Calculated properties

Q: What does PBEsol on r2SCAN geometries give for vacancy-mediated copper diffusion in tetragonal Nb$_{4}$N$_{3}$ (niobium nitride) (I4/mmm) (occupying the Nb lattice site, associated with a missing Nb atom) (remark: not checked against measurements; activation energies built on it missed their lab check)?
A: The activation energy for migration within the (001) plane is 3.37 eV, the E$_{m}$ (3D), upper bound is 3.75 eV and the highest transition-state energy among the impurity hops, referenced to the ground-state impurity–vacancy complex is 0.79 eV.

Task: estimate the HSE06 result for interstitial tungsten diffusion in 3C-silicon carbide (F$\bar{4}$3m) (path: the lowest for long-range travel, charge +1) (remark: not checked against measurements).
Answer: diffusion barrier 1.52 eV, activation volume for migration (positive when the barrier increases with pressure) -2.8 Å3, lowest slope of migration energy vs. tensile biaxial strain in the (001) plane among hop orientations 35 meV/%, dE_m/dε for in-plane biaxial strain, (001) plane (ε > 0 in tension, max. over orientations) 92 meV/%, lowest (signed) strain coefficient of the migration energy among orientations, under uniaxial tension along [110] -2 meV/% and (∂E$_{m}$/∂ε)_max over orientations, uniaxial stress along [110], tension positive 70 meV/%

Task: estimate the r2SCAN result for diffusion of the Co vacancy along the coincidence interface of B20 CoSi(001) with Ti-terminated TiN(111) (matched at 6:15 surface cells, rotated by 0°, TiN strained by 1.5% and -2.4%) (remark: this method missed its lab check; an idealized interface; the host has moments that may be an artifact; not relaxed in its magnetic state; the interface was relaxed in a higher electronic state).
Answer: ΔE$_{m}$ ([100]) 2.77 eV and ΔE$_{m}$ ([010]) 2.77 eV

Task: estimate the r2SCAN result for Ni migration by the interstitial mechanism in MoN (Pnma) (axes b < c < a) (remark: not checked against measurements; the perfect host can distort, which makes this less sure).
Answer: migration barrier E$_{m}$ (∥ [010]) 2.47 eV, 3D migration barrier 2.85 eV and transition-state solution energy of Ni, highest saddle, vs. elemental bulk Ni 7.28 eV

Task: estimate the HSE06 result for migration of the P$_{N}$–Va$_{N}$ pair in wurtzite gallium nitride (P6$_{3}$mc) (path: the lowest for long-range travel, charge +1) (remark: not checked against measurements).
Answer: diffusion barrier 4.53 eV

Q: What does r2SCAN give for diffusion of the Mo self-interstitial along the coincidence interface of tetragonal MoSi2(110) with Ti(0001) (matched at 4:9 surface cells, rotated by 0.1°, Ti strained by 2.8% and 2.5%) (remark: this method missed its lab check; an idealized interface; metastable, as the host can rebuild around the defect)?
A: The ΔE$_{m}$ ([$\bar{1}$11]) is 0.80 eV, the E$_{a}$ for in-plane migration perpendicular to [$\bar{1}$11] is 0.80 eV, the lowest-direction migration energy relative to bulk is -0.58 eV and the migration barrier in the easiest direction minus the bulk's, plus the segregation energy is -6.20 eV.

Task: estimate the PBEsol on r2SCAN geometries result for vacancy-mediated copper diffusion in hexagonal VN (vanadium nitride) (P$\bar{6}$m2) (occupying the N lattice site, associated with a missing N atom) (remark: not checked against measurements; an upper bound; activation energies built on it missed their lab check).
Answer: activation energy for migration within the (001) plane 2.65 eV, E$_{m}$ (3D), upper bound 4.33 eV and highest transition-state energy among the impurity hops, referenced to the ground-state impurity–vacancy complex 0.12 eV

Task: estimate the RPBE result for the Si vacancy on Si-terminated MnP-type IrSi(011) (ideal cut, lowest-energy termination) (remark: the same calculation in r2SCAN missed its lab check on pure metals' adatoms; the perfect crystal would probably distort at 0 K; the crystal distorts easily, so it may depend on the cell).
Answer: barrier height for migration crosswise to [100] 1.40 eV

Q: What does optB86b-vdW on r2SCAN geometries give for vacancy-mediated nickel diffusion in hexagonal Re (rhenium) (P6$_{3}$/mmc) (occupying the Re lattice site, associated with a missing Re atom) (remark: not checked against measurements)?
A: The activation energy for migration within the (001) plane is 1.85 eV, the E$_{m}$ (3D), upper bound is 1.92 eV, the highest transition-state energy among the impurity hops, referenced to the ground-state impurity–vacancy complex is 1.85 eV and the impurity–vacancy binding energy (positive if attractive) is 0.09 eV.

Q: What does HSE06 give for P migration by the interstitial mechanism in wurtzite AlN (P63mc) (path: the lowest for long-range travel, charge -1) (remark: not checked against measurements)?
A: The diffusion barrier is 1.46 eV, the activation volume for migration (positive when the barrier increases with pressure) is 0.5 Å3, the dE_m/dε for in-plane biaxial strain, (001) plane (ε > 0 in tension) is -73 meV/%, the lowest (signed) strain coefficient of the migration energy among orientations, under uniaxial tension along [100] is -78 meV/% and the (∂E$_{m}$/∂ε)_max over orientations, uniaxial stress along [100], tension positive is 79 meV/%.

Task: estimate the r2SCAN result for a vacant Ru site at the Al-terminated (100) facet of RuAl (structure type CsCl) (bulk-terminated, minimum-surface-energy termination) (remark: this method missed its lab check on pure metals' adatoms; uses lower magnetic states in which it wasn't relaxed).
Answer: E$_{m}$ 2.56 eV and activation energy Q for diffusion, formation plus migration, at exact stoichiometry and 300 °C 4.15 eV

Q: What does RPBE give for the aluminum vacancy on the aluminum-terminated (111) face of C15-type Al$_{2}$Sc (bulk-terminated, minimum-surface-energy termination) (remark: the same calculation in r2SCAN missed its lab check on pure metals' adatoms)?
A: The E$_{m}$ is 0.53 eV and the activation energy Q for diffusion, formation plus migration, at exact stoichiometry and 300 °C is 1.42 eV.

Task: estimate the HSE06 result for diffusion of the interstitial H along the Σ19 (331)[1-10] symmetric tilt grain boundary in diamond-cubic Si (charge 0) (remark: not checked against measurements).
Answer: ΔE$_{m}$ ([1$\bar{1}$0]) 0.54 eV, ΔE$_{m}$ ([11$\bar{6}$]) 0.64 eV, lowest-direction migration energy relative to bulk 0.14 eV and migration barrier in the easiest direction minus the bulk's, plus the segregation energy -0.32 eV

Q: What does PBEsol give for the Al-site vacancy at the Al$_{2}$Ca(311) surface (C15, Ca-terminated) (bulk-terminated, minimum-surface-energy termination) (remark: the same calculation in r2SCAN missed its lab check on pure metals' adatoms; this ideal face wouldn't be stable in equilibrium)?
A: The migration energy E$_{m}$ for motion along [0$\bar{1}$1] is 0.91 eV and the diffusion activation energy Q = E$_{f}$ + E$_{m}$ along [0$\bar{1}$1], stoichiometric crystal at 300 °C is 1.15 eV.

Q: What does r2SCAN give for Ru migration by the vacancy mechanism in WSi2 (I4/mmm) (on W's site, paired with a vacancy of W) (remark: not checked against measurements; an upper bound; activation energies built on it missed their lab check)?
A: The activation energy for migration within the (001) plane is 6.97 eV, the E$_{m}$ (3D), upper bound is 8.69 eV and the highest transition-state energy among the impurity hops, referenced to the ground-state impurity–vacancy complex is 5.11 eV.

Q: What does RPBE give for the zirconium monovacancy on the mixed silicon–zirconium termination of CuAl$_{2}$-type Zr$_{2}$Si(211) (bulk-terminated, minimum-surface-energy termination) (remark: the same calculation in r2SCAN missed its lab check on pure metals' adatoms; its lowest form is Si vacancy plus Si on Zr's site; uses lower magnetic states in which it wasn't relaxed; this ideal face wouldn't be stable in equilibrium)?
A: The migration energy E$_{m}$ for motion along [$\bar{1}$11] is 2.19 eV, the diffusion activation energy Q = E$_{f}$ + E$_{m}$ along [$\bar{1}$11], stoichiometric crystal at 300 °C is 2.52 eV and the migration barrier along [$\bar{1}$11] relative to the lowest metastable state on the path is 1.96 eV.